amorphous SiO2 with 4.1 OH per nm², band of the antisymmetric deformation of CH3 bonded to O (4 modes per cell) at the reacting site after the step O-H* + O-Hf(OMe)3* → (O)2Hf(OMe)2* + MeOH (earlier: Hf(OMe)4 monomer binds at O-H and loses OMe as MeOH), 1.5 nm² cell; r²SCAN+rVV10 (remark: such values missed their lab check in r2SCAN+rVV10; one small patch, and a learned potential made the glass; the product may have lower forms); harmonic wavenumber of the lowest mode in the band 1485 cm^-1; maximum harmonic wavenumber among the band's modes 1503 cm^-1; ω<sub>harm</sub> for an E-field along the surface normal 1494 cm^-1; infrared absorption wavenumber (harmonic approx., in-plane field) 1489 cm^-1
OH-terminated amorphous InGaZnO<sub>4</sub> (6.9 OH nm⁻²), band of the umbrella of CH3 bonded to Si (3 modes per cell) at the reacting site after the step O-H* + SiMe3(NMe2) → O-SiMe3* + HNMe2, simulation cell of 1.2 nm²; r²SCAN+rVV10 (remark: such values missed their lab check in r2SCAN+rVV10; one small patch, and a learned potential made the glass; the product may have lower forms); harmonic wavenumber of the lowest mode in the band 1252 cm^-1; maximum harmonic wavenumber among the band's modes 1264 cm^-1